ScAsO4 (P21/c) by vdW-DF-cx → mean electron mass 0.50 m_e